First-principles data

When a sheet of alpha-As2Te3 (2 layers) is calculated with PBE+D3(BJ), the ionization energy is 4.68 eV.
When the (110) face of LiAgF2 (I-42d, no. 122) (3.7 Å film) is calculated with HSE06@PBE, the ionization energy is 7.72 eV.
When the (11-20) face of InGaP2 (P3m1, no. 156) (8.0 Å film) is calculated with PBEsol+D3, the ionization energy is 5.45 eV.
When the (0001) face of α-quartz SiO2 (P3_121, no. 152) (11.0 Å film) is calculated with PBEsol, the ionization energy is 8.39 eV. In the lab, SiO2 (amorphous) shows an ionisation energy of 9.4 eV.
We ran PBE on a sheet of SrCaCd2Br8 and found that its ionization energy is 7.40 eV.
When the (11-20) face of Cd2ZnTe3 (P3m1, no. 156) (6.9 Å film) is calculated with HSE06@PBE, the ionization energy is 5.76 eV.
We ran LAK on the (110) surface of chalcopyrite BeSiAs2 (I-42d) (15.1 Å film) and found that its ionization energy is 5.46 eV.
When the (11-20) face of rhombohedral perovskite LaAlO3 (5.4 Å film) is calculated with PBEsol, the ionization energy is 5.87 eV.